1. zinc-blende silicon carbide, H-on-C substitution, q = +1, off-site relaxation to a geometry resembling H_i + neighboring vacancy: r²SCAN distance from H to Si (the 2 nearest Si among the neighbors of H and of its starting site) 1.64 Å, stretching force constant between H and Si (the 2 nearest Si among the neighbors of H and of its starting site) 1.7 eV/Å², distance from H to Si (the 3rd to 4th nearest Si among the neighbors of H and of its starting site) 2.65 Å, stretching force constant between H and Si (the 3rd to 4th nearest Si among the neighbors of H and of its starting site) 0.8 eV/Å²
2. β-silicon nitride, H-on-N substitution, threefold-axis N (2c) replaced by H, charge-neutral, relaxed away from the ideal substitutional position: HSE (remark: its small supercell probably lowers the symmetry) distance from H to Si (the nearest Si among the neighbors of H and of its starting site) 1.42 Å, distance from H to Si (the 2nd nearest Si among the neighbors of H and of its starting site) 2.05 Å, distance from H to Si (the 3rd nearest Si among the neighbors of H and of its starting site) 2.14 Å, distance from H to N (the nearest N among the neighbors of H and of its starting site) 2.40 Å, distance from H to N (the 2nd to 3rd nearest N among the neighbors of H and of its starting site) 2.48 Å